Simulation summary

r2SCAN+rVV10 run on amorphous HfO2 with a surface fluorine density of 6.7 nm⁻², surface O atom (bonded to Hf, and to Mo of the adsorbate; 2.5 Å below the adsorbate-free surface's top heavy atom) beside intact adsorbed MoF6, surface coverage 0.84 nm⁻² (remark: one small patch, and a learned potential made the glass; the surface is metastable, as it has a lower form; a bond of the surface opens) finished: bond length O-Hf = 2.31 Å, bond length O-Mo (to the adsorbate) = 1.77 Å